According to MACE-MPA-0 (machine-learned potential), HgPb4S5 (R-3m) (remark: without LO-TO splitting) has a highest zone-center phonon frequency of 254 cm-1.
According to HSE03, CaCuPN (P4/nmm) (remark: without LO-TO splitting) has a highest zone-center phonon frequency of 989 cm-1.